| Crystal | System | Theory | Remark | Segregation energy to the free surface, referenced to a substitutional solute in bulk Ru, most favourable site on either fracture surface (negative favours segregation) [eV] |
|---|---|---|---|---|
| Cr impurity at the (10-12) symmetric tilt boundary with [1-210] tilt axis in hexagonal close-packed Ru | solute concentration at the boundary of 1 atom/0.69 nm² | r²SCAN | not checked against measurements | -0.47 |